DFT results

compound  space group  functional  remark  result
P21/c HfO2(111) with a P21/m ZrTe3(101) overlayer, lattice match 2  -  r2SCAN+rVV10  this method failed a lab check: work of separation  ideal work of separation (W_sep) 0.403 J m-2
GaSb0.4375As0.5625–Al0.5625In0.4375P heterointerface, strained to GaAs (001)  -  HSE06+SOC  -  ΔE_c (second layer relative to the first layer) -0.101 eV; ΔE_v (first layer relative to the second layer) 1.41 eV; computed band gap of the first layer 0.866 eV; computed band gap of the second layer 2.18 eV
CrB-type YSi  Cmcm  DFT-r2SCAN  -  magnetic moment per atom 0.00 μB/atom
P63/mmc Ru(0001) with a Fm-3m TaC(100) overlayer  -  r2SCAN+rVV10  -  ideal work of separation (W_sep) 3.79 J m-2; shortest distance across the interface 2.15 angstrom; contact potential difference -1.42 eV